Calculated properties

CdGa2Se2Te2 (C2) was studied in r2SCAN+rVV10, where its C11 equals 74.8 GPa, its C12 equals 30.7 GPa, its C13 equals 14.0 GPa, its C22 equals 49.9 GPa, its C23 equals 31.3 GPa and its C33 equals 60.0 GPa.

La5Au2C2 (Pbam) was studied in r²SCAN, where its C44 equals 23.6 GPa, its C55 equals 22.2 GPa and its C66 equals 14.9 GPa.

Within r²SCAN, Y6C3SeS2 (C2/m) is found to have a C11 of 222 GPa, a C12 of 44.0 GPa, a C13 of 53.8 GPa, a C22 of 212 GPa, a C23 of 69.1 GPa and a C33 of 199 GPa.

Within r²SCAN, NdPS (Pnma) is found to have a C11 of 166 GPa, a C12 of 19.9 GPa, a C13 of 48.3 GPa, a C22 of 193 GPa, a C23 of 40.1 GPa and a C33 of 144 GPa.

Ag2AlLa8 (C2/m) was studied in r²SCAN, where its C44 equals 19.5 GPa, its C55 equals 12.4 GPa, its C66 equals 16.8 GPa, its C15 equals -3.2 GPa, its C25 equals 3.5 GPa and its C35 equals -0.8 GPa.

NiTe2 (nickel ditelluride) (Pa-3) was studied in r²SCAN, where its C11 equals 113 GPa, its C12 equals 18.5 GPa and its C44 equals 43.7 GPa.

Within r²SCAN, CoIrMn2 (I-4m2) is found to have a C11 of 228 GPa, a C12 of 99.7 GPa, a C13 of 135 GPa, a C33 of 227 GPa, a C44 of 141 GPa and a C66 of 132 GPa.

Within r²SCAN, Al2B2CoMn2 (Cmmm) is found to have a C11 of 328 GPa, a C12 of 101 GPa, a C13 of 52.6 GPa, a C22 of 306 GPa, a C23 of 73.5 GPa and a C33 of 248 GPa.

Cr2GeMnS6 (R3) was studied in r²SCAN, where its C15 equals 2.1 GPa.

Within r²SCAN, ordered Ba0.75Sr0.25Y2CuO5 (Pm) is found to have a C46 of 1.9 GPa.

ScSnTi (P4/nmm) was studied in r²SCAN, where its C11 equals 117 GPa, its C12 equals 92.8 GPa, its C13 equals 45.8 GPa, its C33 equals 186 GPa, its C44 equals 43.8 GPa and its C66 equals 90.3 GPa.

barium fluorapatite (Ba5(PO4)3F) was studied in r²SCAN, where its C11 equals 109 GPa, its C12 equals 51.2 GPa, its C13 equals 48.1 GPa, its C33 equals 121 GPa and its C44 equals 29.7 GPa.

Dy3Os (Pnma) was studied in r²SCAN, where its C44 equals 26.8 GPa, its C55 equals 42.1 GPa and its C66 equals 37.4 GPa.

Within r²SCAN, O6PtSr2Te (C2/m) is found to have a C11 of 176 GPa, a C12 of 65.9 GPa, a C13 of 64.7 GPa, a C22 of 234 GPa, a C23 of 138 GPa and a C33 of 263 GPa.

Sc2RhIn (P4/mmm) was studied in r²SCAN, where its C11 equals 140 GPa, its C12 equals 64.0 GPa, its C13 equals 82.7 GPa, its C33 equals 109 GPa, its C44 equals 55.3 GPa and its C66 equals 43.3 GPa.

Within r2SCAN+rVV10, Cs2TlPaS4 (P2/m) is found to have a C11 of 54.9 GPa, a C12 of 18.6 GPa, a C13 of 18.7 GPa, a C22 of 68.0 GPa, a C23 of 21.9 GPa and a C33 of 62.6 GPa.

Within r²SCAN, Ag5AsS5 (C2/m) is found to have a C46 of 2.8 GPa.

Within r2SCAN+U, CrO6RbU (P21/c) is found to have a C44 of 38.4 GPa, a C55 of 16.8 GPa, a C66 of 15.5 GPa, a C15 of -1.6 GPa, a C25 of -9.7 GPa and a C35 of -19.6 GPa.

Fe2PdZr5 (I4/mcm) was studied in r²SCAN, where its C11 equals 153 GPa, its C12 equals 81.6 GPa, its C13 equals 94.7 GPa, its C33 equals 143 GPa, its C44 equals 24.6 GPa and its C66 equals 26.1 GPa.

Nb3Mo3SnGe (R3) was studied in r²SCAN, where its C15 equals 0.1 GPa.

Within r²SCAN, Au2CaSn (Fm-3m) is found to have a C11 of 83.8 GPa, a C12 of 67.8 GPa and a C44 of 23.0 GPa.

RhSi3Tb2 (P63/mmc) was studied in r²SCAN, where its C11 equals 268 GPa, its C12 equals 88.6 GPa, its C13 equals 51.3 GPa, its C33 equals 153 GPa and its C44 equals 67.6 GPa.

Cr3Se8Sn2 (C2/m) was studied in r²SCAN, where its C46 equals 4.1 GPa.

Ag2BaSSnTe3 (P1) was studied in r2SCAN+rVV10, where its C24 equals -4.4 GPa, its C25 equals 3.9 GPa, its C26 equals -0.5 GPa, its C34 equals -2.4 GPa, its C35 equals 3.2 GPa and its C36 equals 1.8 GPa.